DFT results

PBEsol on r²SCAN geometries gives an O vacancy (4.2 Å into the amorphous HfO2 from the electrode's outer plane; nearest its centre are O at 2.0 Å, Hf at 2.1 Å and O at 2.2 Å) in a stack of amorphous HfO2 sandwiched between TiN(001) electrodes with 5.2 additional O atoms/nm² (remark: atoms' shifts narrowly missed their lab check; one small model of the interface; the stack has a lower, rebuilt form; includes a wider rearrangement of the stack) a change in initial-state Hf 4f binding energy caused by the defect at one atom 3.6 Å from its centre of 0.58 eV, a change in initial-state O 1s binding energy caused by the defect at one atom 3.6 Å from its centre of -0.18 eV, a change in initial-state O 1s binding energy caused by the defect at one atom 3.7 Å from its centre of 0.28 eV and a change in initial-state Hf 4f binding energy caused by the defect at one atom 3.7 Å from its centre of -0.06 eV.